{"formula": "Zr2ON2", "sg": "C2/m", "case": "Pd_{Zr}", "xc": "r2SCAN, against HSE06's band edges", "acceptor ionization energy [eV]": 1.08, "deepest defect energy level (above the VBM or below the CBM, whichever is closer) [eV]": 1.08}